First-principles data

PET-OMat-S (machine-learned potential) gives ordered Hf0.2Ti0.8N [I4/m, tetragonal] (-1.6% uniaxial deformation along [100]) a volume of 10.0 Å³/atom.

r²SCAN+rVV10 predicts that Ag3Cu2NiSn2 [Pmm2] (remark: doubtful: it includes the strain energy of another functional's geometry) has a formation energy per atom of 0.07 eV per atom.

PET-OMAD-S (machine-learned potential) predicts that Nb2CN [P4/nmm] has a volume of 10.8 Å³/atom.

GGA-PBE predicts that MgMnGa2As2 [Pnma, orthorhombic] has a max. atomic spin moment ms of 2.850 μB.